Relaxed structures from a DFT study of cleavage through a sheet of interstitial H in the (10-10) plane of GaN (P63mc); wurtzite structure, 6.04 H per nm² or 1 per primitive cell of the plane, neutral cell, cut between atomic planes 1.84 Å apart, with Ga and N outermost on both sides

They can include metastable forms, forms that only their symmetry keeps from distorting, and reference structures, such as a clean host or a free molecule. Many lattices were held, and may come from another functional. Learned potentials proposed many of the starting structures, and made any amorphous part.

A slab (8 Ga, 1 H and 8 N atoms), relaxed in r2SCAN with the first 4 atoms held:
17
Lattice="3.1874 0 0 0 5.1918 0 0 0 21.7" pbc="T T F"
N 0 0.64 9.93
Ga 0 2.595 9.93
N 0 3.235 11.771
Ga 0 5.191 11.771
N 0 3.226 6.28
Ga 0 5.022 6.522
Ga 1.593 2.605 7.078
N 1.593 0.653 7.155
N 1.593 3.216 9.017
Ga 1.593 5.157 9.054
N 1.593 0.642 12.695
Ga 1.593 2.602 12.698
N 1.593 3.235 14.544
Ga 1.593 5.169 14.518
N 0 0.657 15.411
Ga 0 2.633 15.571
H 0 0.277 16.359

A slab (8 Ga, 1 H and 8 N atoms, net moment 1 μB), relaxed in r2SCAN with the first 4 atoms held:
17
Lattice="3.1874 0 0 0 5.1918 0 0 0 21.7" pbc="T T F"
N 0 0.64 9.93
Ga 0 2.595 9.93
N 0 3.235 11.771
Ga 0 5.191 11.771
N 0 3.225 6.278
Ga 0 5.021 6.522
Ga 1.593 2.604 7.077
N 1.593 0.652 7.155
N 1.593 3.216 9.017
Ga 1.593 5.157 9.055
N 1.593 0.645 12.689
Ga 1.593 2.602 12.699
N 1.593 3.245 14.537
Ga 1.593 5.179 14.514
N 0 0.673 15.395
Ga 0 2.662 15.555
H 0 0.295 16.344

A periodic cell of the crystal with a sheet of the guest (8 Ga, 1 H and 8 N atoms), relaxed in r2SCAN with its height free:
17
Lattice="3.1874 0 0 0 5.1918 0 0 0 11.5676" pbc="T T T"
N 0.002 2.924 1.085
Ga 0.002 4.879 1.377
Ga 1.595 2.324 2.081
N 1.595 0.39 2.254
N 1.595 3.059 3.962
Ga 1.595 5.021 4.085
Ga 0.002 2.465 4.936
N 0.002 0.513 4.952
N 0.002 3.19 6.801
Ga 0.002 5.149 6.784
N 1.595 0.644 7.643
Ga 1.595 2.598 7.769
Ga 1.595 0.071 9.461
N 1.595 3.343 9.658
N 0.002 0.854 10.206
Ga 0.002 2.746 10.648
H 0.002 0.421 11.167

A periodic cell of the crystal with a sheet of the guest (8 Ga, 1 H and 8 N atoms), relaxed in r2SCAN with its height free:
17
Lattice="3.1874 0 0 0 5.1918 0 0 0 11.3817" pbc="T T T"
N 3.085 3.195 0.976
Ga 3.166 5.122 1.11
N 1.57 0.591 2.024
Ga 1.5 2.554 1.954
N 1.465 3.178 3.812
Ga 1.487 5.138 3.853
N 3.073 0.579 4.76
Ga 3.059 2.533 4.756
N 3.023 3.159 6.617
Ga 2.996 5.112 6.593
N 1.39 0.57 7.483
Ga 1.43 2.508 7.55
Ga 1.421 5.048 9.284
N 1.466 3.107 9.43
Ga 3.076 2.633 10.441
N 0.539 0.779 10.792
H 1.391 1.154 11.236

A periodic cell of the crystal with a sheet of the guest (8 Ga, 1 H and 8 N atoms), relaxed in r2SCAN with its height free:
17
Lattice="3.1874 0 0 0 5.1918 0 0 0 11.5733" pbc="T T T"
H 3.104 3.108 0.434
Ga 3.104 0.242 0.956
N 3.1 3.54 1.395
N 1.509 0.834 1.946
Ga 1.507 2.755 2.141
Ga 1.507 0.079 3.838
N 1.509 3.316 3.963
N 3.102 0.672 4.806
Ga 3.103 2.63 4.826
N 3.109 3.188 6.658
Ga 3.107 5.14 6.673
Ga 1.515 2.502 7.527
N 1.513 0.545 7.645
N 1.522 3.077 9.352
Ga 1.521 5.013 9.526
Ga 3.117 2.378 10.23
N 3.113 0.422 10.522

A periodic cell of the crystal with a sheet of the guest (8 Ga, 1 H and 8 N atoms, net moment 1 μB), relaxed in r2SCAN with its height free:
17
Lattice="3.1874 0 0 0 5.1918 0 0 0 11.1227" pbc="T T T"
Ga 0 0.009 0.94
N 0 3.268 0.953
N 1.594 0.636 1.888
Ga 1.594 2.607 1.865
N 1.594 3.227 3.716
Ga 1.594 5.183 3.726
N 0 0.63 4.644
Ga 0 2.587 4.635
N 0 3.221 6.478
Ga 0 5.177 6.482
N 1.594 0.625 7.404
Ga 1.594 2.581 7.4
N 1.594 3.223 9.234
Ga 1.594 5.164 9.24
N 0 0.59 10.178
Ga 0 2.592 10.207
H 1.594 1.749 11.115

A periodic cell of the crystal with a sheet of the guest (8 Ga, 1 H and 8 N atoms, net moment 0.9 μB), relaxed in r2SCAN with its height free:
17
Lattice="3.1874 0 0 0 5.1918 0 0 0 11.3886" pbc="T T T"
N 3.08 3.191 0.978
Ga 3.161 5.117 1.116
N 1.567 0.587 2.03
Ga 1.496 2.551 1.958
N 1.465 3.179 3.814
Ga 1.487 5.139 3.858
N 3.073 0.583 4.76
Ga 3.059 2.537 4.761
N 3.025 3.167 6.62
Ga 2.995 5.121 6.592
N 1.389 0.58 7.471
Ga 1.434 2.514 7.553
Ga 1.431 5.054 9.283
N 1.476 3.101 9.438
Ga 3.085 2.626 10.447
N 0.527 0.777 10.811
H 1.387 1.134 11.245

A periodic cell of the crystal with a sheet of the guest (8 Ga, 1 H and 8 N atoms, net moment 1 μB), relaxed in r2SCAN with its height free:
17
Lattice="3.1874 0 0 0 5.1918 0 0 0 11.545" pbc="T T T"
H 3.106 3.109 0.433
Ga 3.106 0.246 0.948
N 3.106 3.55 1.396
N 1.513 0.843 1.937
Ga 1.513 2.765 2.133
Ga 1.513 0.084 3.827
N 1.513 3.323 3.958
N 3.106 0.676 4.792
Ga 3.106 2.633 4.816
N 3.106 3.186 6.65
Ga 3.106 5.139 6.655
Ga 1.513 2.499 7.517
N 1.513 0.541 7.623
N 1.513 3.067 9.342
Ga 1.513 5.001 9.497
Ga 3.106 2.366 10.211
N 3.106 0.413 10.475
